HSE06 hybrid DFT predicts that MgZn5Te6 (magnesium zinc telluride) (space group P3m1) has a theoretical smallest direct gap of 2.245 eV. HSE06 hybrid DFT gives CsAgSiF6 (space group P312) a theoretical smallest direct gap of 5.447 eV. r2SCAN meta-GGA predicts that Zn3SSe2 (space group I-4m2) has a theoretical smallest direct gap of 2.062 eV. r2SCAN meta-GGA gives HfSnO4 (hafnium tin oxide) (space group Cmmm) (at 3 GPa) a theoretical smallest direct gap of 3.161 eV. DFT-LDA gives La3CuSnSe7 (lanthanum copper tin selenide) (space group P6_3) a theoretical smallest direct gap of 1.331 eV. DD-RSH-CAM predicts that Ca2CdO3 (calcium cadmium oxide) (space group P-3m1) has a theoretical smallest direct gap of 5.159 eV. HSE06 hybrid DFT predicts that Li2AlBSe4 (space group I-4) has a theoretical smallest direct gap of 3.471 eV. GGA-PBEsol gives K2ThSnS4 (space group P2/m) (on the lattice of Tl2ThSnS4) a theoretical smallest direct gap of 1.443 eV. BLYP gives K2Pb2Se3 (potassium lead selenide) (space group C2/m) a theoretical smallest direct gap of 1.506 eV. HSEsol predicts that In2Al4Sb3As3 (space group P3m1) has a theoretical smallest direct gap of 0.373 eV and a harmonic average of the effective mass of holes over crystal directions of 0.193 m₀. HISS gives CaZr2SeO8 (space group Cmmm) a theoretical smallest direct gap of 4.639 eV, a harmonic average of the effective mass of holes over crystal directions of 2.290 m₀, an arithmetic mean of the Voigt and Reuss shear moduli of 101.4 GPa, a VRH Young's modulus of 261.3 GPa, a Hill-averaged Poisson ratio of 0.289 and a polycrystalline P-wave velocity of 8.246 km/s. HSE06 hybrid DFT gives Li5H4F (space group R-3m) a theoretical smallest direct gap of 4.713 eV.